Calculated properties

zinc-blende NbN (F-43m, cubic) by revPBE => near-Fermi-level density of states (DOS, window half-width ≈ 0.2 eV) 0.693 states/eV per atom, mean Fermi velocity ⟨vF⟩ 3.738 10⁵ m/s
MnCo3PtNi3 (P-4m2, tetragonal) by WC => magnetic moment per atom 1.1 μB per atom